First-principles data

Compound  Symmetry  System  Functional  Remark  Result
La2S3  Pnma  samarium at the lanthanum position (Sm_La), 4c position, (x, y, z) = (0.26, 0.25, 0.96), growth chemical potentials minimizing the defect's E_form  r2SCAN+rVV10 with HSE06 band edges  -  formation energy with Fermi level at valence band top (charge +2) 0.32 eV; formation energy with Fermi level at valence band top (charge +1) -0.07 eV; formation energy with Fermi level at valence band top (charge 0) 0.07 eV
YZn3P3  P6_3/mmc  neutral phosphorus vacancy (V_P), Wyckoff position 2d (1/3, 2/3, 0.75), P-rich conditions  DFT-r2SCAN  -  unrelaxed formation energy 3.22 eV; change of net moment 1 μB
Ag2MgSnS4  I-4  tin-on-magnesium antisite (Sn_Mg), at the chemical potential limit most favorable to the defect  r2SCAN with HSE06 band edges  further charges may be stable  formation energy with Fermi level in mid gap 1.03 eV
Y2O2Te  I4/mmm  interstitial O, in the growth that favours it most  r2SCAN with HSE06 band edges  further charges may be stable  formation energy with Fermi level at valence band top (charge 0) 1.32 eV; formation energy with Fermi level at valence band top (charge -2) 3.19 eV
Ca2NiO4(101) slab  I4/mmm  a half-occupied layer of NiO termination above O  DFT-r2SCAN  -  outer atoms move out from slab middle (Ni) -0.12 Å; outer atoms move out from slab middle (O) 0.14 Å
chalcopyrite CuGaSe2  I-42d  selenium interstitial (Se_i)  r2SCAN with HSE06 band edges  -  unpaired electrons (charge +1) 1; unpaired electrons (charge 0) 0.00
HfCuGa(0001) slab  P6_3/mmc  a half-occupied layer of Hf termination above CuGa  DFT-r2SCAN  -  outer atoms move out from slab middle (Hf) -0.32 Å
Ni2GaO4  Fd-3m  -  r2SCAN+U  -  energy of formation -1.50 eV per atom